Simulation summary

[r2SCAN ΔSCF on r2SCAN+rVV10 geometries] bare Rh(111) surface, surface Rh atom (bonded to 9 Rh, and to Cl of the adsorbate; level with the adsorbate-free surface's top heavy atom; one of 3 alike) beside the adsorbed product of the step AlCl3 → AlCl2* + Cl*, coverage 1.01 per nm² (remark: its lab check passed, but had no case like this; the product may have lower forms): core-level Rh 3d5/2 binding energy (from the Fermi level, calibrated to one measured line) = 306.90 eV, core-level Rh 3d5/2 binding-energy shift (relative to the substrate's own line) = -0.32 eV, initial-state part of the Rh 3d5/2 shift (relative to the substrate's own line) = -0.38 eV, final-state (screening) part of the Rh 3d5/2 shift (relative to the substrate's own line) = 0.06 eV